DFT results

the intermediate in the aqueous oxidation of the Al-P bond of Al(OH)2(H2O)-PH2 (a cluster model of AlP) by Br2, 3 further explicit waters, etchant at 1 mol/L, multistep oxidation; at this point: with the bond whole and no new group other than water on the metal after the oxidant has split
functional: ωB97M-V/SMD//B3LYP-D4
Wiberg bond index (WBI) for the Al-P bond to the departing group: 0.44
intrinsic atomic orbital (IAO) charge on the Al center: 1.39 e
partial charge on the leaving phosphorus from intrinsic atomic orbital analysis: 0.40 e

the third transition state in the aqueous oxidation of the Al-P bond of AlCl2(H2O)-PH2 (a cluster model of AlP) by H2O2, 3 further explicit waters, etchant at 1 mol/L, multistep oxidation; at this point: 2 H transfers
functional: ωB97M-V/SMD//B3LYP-D4
Wiberg bond index (WBI) for the Al-P bond to the departing group: 0.42
intrinsic atomic orbital (IAO) charge on the Al center: 1.08 e
partial charge on the leaving phosphorus from intrinsic atomic orbital analysis: 0.22 e